Simulation summary

At the r2SCAN level, monoclinic Ir₂InO₆ (space group P2₁/m, monoclinic) shows a theoretical band gap of 0.11 eV. According to HSE06, Tl2Au2ThTe4 (space group C2/m) has a theoretical band gap of 0.93 eV.